Q: What does HSE06 hybrid DFT give for Cl replacing O (Cl_{O}) in O0.6364Zr0.1818Al0.1818 glass (remark: this method failed its lab check; a learned potential made the glass; the carrier often lies away from the defect)?
A: The CTL standard deviation across sites, (+1/0), relative to E_VBM is 0.33 eV, the CTL standard deviation across sites, (0/-1), relative to E_VBM is 0.18 eV and the CTL standard deviation across sites, (+1/-1), relative to E_VBM is 0.17 eV.

Q: What does HSE06 hybrid DFT give for Pd on In's site in amorphous InGaZnO4 (remark: this method failed its lab check; a learned potential made the glass; often metastable)?
A: The CTL standard deviation across sites, (-1/-2), relative to E_VBM is 0.47 eV, the CTL standard deviation across sites, (-2/-3), relative to E_VBM is 0.55 eV and the CTL standard deviation across sites, (-1/-3), relative to E_VBM is 0.39 eV.

Q: What does HSE06 hybrid DFT give for Nb on Sc's site in amorphous Sc2O3 (remark: this method failed its lab check; a learned potential made the glass)?
A: The CTL standard deviation across sites, (+2/+1), relative to E_VBM is 0.13 eV, the CTL standard deviation across sites, (+1/0), relative to E_VBM is 0.14 eV and the CTL standard deviation across sites, (0/-1), relative to E_VBM is 0.13 eV.

Task: estimate the HSE06 hybrid DFT result for an interstitial F atom (F_{i}) in O0.4545Hf0.1818Si0.1818N0.1818 glass (remark: this method failed its lab check in oxides; a learned potential made the glass; the carrier often lies away from the defect).
Answer: CTL standard deviation across sites, (0/-1), relative to E_VBM 0.19 eV

Q: What does HSE06 hybrid DFT give for an interstitial Ni atom (Ni_{i}) in O0.6667Hf0.1667Si0.1667 glass (remark: this method failed its lab check; a learned potential made the glass)?
A: The CTL standard deviation across sites, (+2/+1), relative to E_VBM is 0.40 eV and the CTL standard deviation across sites, (+1/0), relative to E_VBM is 0.41 eV.

Q: What does HSE06 hybrid DFT give for an interstitial Na atom (Na_{i}) in Al0.4286O0.4286N0.1429 glass (remark: this method failed its lab check in oxides; a learned potential made the glass; the carrier often lies away from the defect)?
A: The CTL standard deviation across sites, (+1/0), relative to E_VBM is 0.41 eV.

Task: estimate the HSE06 hybrid DFT result for F on O's site in amorphous Si2N2O (remark: this method failed its lab check in oxides; a learned potential made the glass; the carrier often lies away from the defect).
Answer: CTL standard deviation across sites, (0/-1), relative to E_VBM 0.78 eV and CTL standard deviation across sites, (+1/-1), relative to E_VBM 0.54 eV

Q: What does HSE06 hybrid DFT give for Ce replacing Hf (Ce_{Hf}) in O0.6667Hf0.3333 glass (remark: this method failed its lab check; a learned potential made the glass)?
A: The CTL standard deviation across sites, (0/-1), relative to E_VBM is 0.10 eV.

Q: What does HSE06 hybrid DFT give for an interstitial H atom (H_{i}) in N-Si glass (42.9 at.% Si, balance N) (remark: this method failed its lab check in oxides; a learned potential made the glass)?
A: The CTL standard deviation across sites, (+1/-1), relative to E_VBM is 0.45 eV.

Q: What does HSE06 hybrid DFT give for Ce replacing Zr (Ce_{Zr}) in O0.6667Zr0.3333 glass (remark: this method failed its lab check; a learned potential made the glass)?
A: The CTL standard deviation across sites, (0/-1), relative to E_VBM is 0.25 eV.

Q: What does HSE06 hybrid DFT give for an interstitial H atom (H_{i}) in O0.6La0.2Al0.2 glass (remark: this method failed its lab check; a learned potential made the glass)?
A: The CTL standard deviation across sites, (+1/0), relative to E_VBM is 0.28 eV, the CTL standard deviation across sites, (0/-1), relative to E_VBM is 0.81 eV and the CTL standard deviation across sites, (+1/-1), relative to E_VBM is 0.39 eV.

Q: What does HSE06 hybrid DFT give for W replacing Si (W_{Si}) in O0.6667Si0.3333 glass (remark: this method failed its lab check; a learned potential made the glass; HSE06 spreads holes too much in silica)?
A: The CTL standard deviation across sites, (+2/+1), relative to E_VBM is 0.12 eV, the CTL standard deviation across sites, (+1/0), relative to E_VBM is 0.33 eV and the CTL standard deviation across sites, (0/-1), relative to E_VBM is 0.46 eV.